DFT results

| crystal | symmetry | method | remark | result |
|---|---|---|---|---|
| Pt<sub>3</sub>Sb–amorphous Al<sub>2</sub>O<sub>3</sub> interface | - | DFT-r2SCAN | a learned potential made the glass | vacuum work function of the electrode cleaved from the insulator 4.70 eV; work of separation W<sub>sep</sub> without relaxation 0.347 J/m² |
| WC(10-10) on a TiO<sub>2</sub>(100) [P4<sub>2</sub>/mnm] substrate | - | r²SCAN+rVV10 | this method failed a lab check: work of separation | W<sub>sep</sub> 0.696 J/m² |
| Au in contact with CdS(000-1) | - | DFT-r2SCAN | - | specific interface energy γ<sub>i</sub> 0.537 J/m² |
| V<sub>3</sub>Sb(110) on a HfIr<sub>3</sub>(110) substrate | - | r²SCAN+rVV10 | - | W<sub>sep</sub> 7.24 J/m²; shortest nearest-neighbor distance across the interface 2.31 angstrom; contact potential difference -0.887 eV |
| Pt(110) on a BAs(110) substrate | - | r²SCAN+rVV10 | this method failed a lab check: work of separation | W<sub>sep</sub> 3.35 J/m² |
| InAs/In<sub>0.3125</sub>Ga<sub>0.6875</sub>As<sub>0.25</sub>Sb<sub>0.75</sub> heterojunction on a (110) GaSb substrate | - | HSE06 + spin-orbit coupling | - | E<sub>c</sub>(In<sub>0.3125</sub>Ga<sub>0.6875</sub>As<sub>0.25</sub>Sb<sub>0.75</sub>) - E<sub>c</sub>(InAs) 0.578 eV; E<sub>v</sub>(InAs) - E<sub>v</sub>(In<sub>0.3125</sub>Ga<sub>0.6875</sub>As<sub>0.25</sub>Sb<sub>0.75</sub>) -0.533 eV; theoretical band gap E<sub>g</sub> of InAs 0.253 eV; theoretical band gap E<sub>g</sub> of In<sub>0.3125</sub>Ga<sub>0.6875</sub>As<sub>0.25</sub>Sb<sub>0.75</sub> 0.299 eV |
| chalcopyrite MgGeAs<sub>2</sub> | - | r²SCAN+rVV10 | - | bulk modulus 61 GPa |
| V(100) on a Na<sub>3</sub>AgO<sub>2</sub>(110) substrate | - | r²SCAN+rVV10 | - | shortest nearest-neighbor distance across the interface 1.80 angstrom; interface dipole barrier 2.51 eV |
| Li<sub>3</sub>N(10-10) on a NaInSe<sub>2</sub>(01-12) substrate | - | r²SCAN+rVV10 | - | W<sub>sep</sub> 0.459 J/m²; shortest nearest-neighbor distance across the interface 2.63 angstrom; interface dipole barrier -1.92 eV |
| SrTe(100)/Ba<sub>2</sub>NF(01-12) interface, lattice match 2 | - | r²SCAN+rVV10 with HSE06 band edges | - | E<sub>v</sub>(SrTe) - E<sub>v</sub>(Ba<sub>2</sub>NF) -1.95 eV; E<sub>c</sub>(SrTe) - E<sub>c</sub>(Ba<sub>2</sub>NF) -1.59 eV |
| P4/mbm Nb3Si2(100) on Pm-3m K3OI(100) | - | r²SCAN+rVV10 | this method failed a lab check: work of separation | W<sub>sep</sub> 1.97 J/m² |
| La8GeP5 | I-4 | DFT-r2SCAN | - | heat of formation -1.44 eV atom⁻¹ |
| Fm-3m CaS(100) on I-42d CuInSe2(101), fit 2 | - | r²SCAN+rVV10 | - | W<sub>sep</sub> 0.363 J/m²; shortest nearest-neighbor distance across the interface 2.22 angstrom; interface dipole barrier -0.787 eV |
| SiSe<sub>2</sub>(010) on a Sr<sub>3</sub>Sn<sub>2</sub>O<sub>7</sub>(100) substrate, lattice match 2 | - | r²SCAN+rVV10 | - | W<sub>sep</sub> 0.299 J/m²; shortest nearest-neighbor distance across the interface 3.09 angstrom; interface dipole barrier 0.417 eV |
| Cmcm NiB(110) on Pnma LaRhO3(001) | - | r²SCAN+rVV10 with HSE06 band edges | this method failed a lab check: a barrier's change between two metals on one substrate | Schottky barrier to the conduction band 0.649 eV; Schottky barrier to the valence band 1.50 eV |
| AlSb/Al<sub>x</sub>Ga<sub>1−x</sub>Sb (x = 0.625) heterojunction on a (001) InAs substrate | - | HSE06 + spin-orbit coupling | - | E<sub>c</sub>(Al<sub>0.625</sub>Ga<sub>0.375</sub>Sb) - E<sub>c</sub>(AlSb) 0.0364 eV; E<sub>v</sub>(AlSb) - E<sub>v</sub>(Al<sub>0.625</sub>Ga<sub>0.375</sub>Sb) -0.174 eV; theoretical band gap E<sub>g</sub> of AlSb 1.42 eV; theoretical band gap E<sub>g</sub> of Al<sub>0.625</sub>Ga<sub>0.375</sub>Sb 1.28 eV |